Compound & Case & Theory & Remark & Infrared band strength per cell for out-of-plane polarisation [km/mol] \\
\hline
amorphous SiO$_{2}$ slab bearing 4.1 OH per square nanometer of surface & band of the O-H stretch of hydrogen-bonded OH bonded to Si (the lower in wavenumber of 2 such; one mode per cell) at the reacting site before the step O-H* + SiMe3(OEt) → O-SiMe2(OEt)* + CH4, simulation cell of 1.5 nm² & r²SCAN+rVV10 & not checked against measurements; one small patch, and a learned potential made the glass & 0.1 \\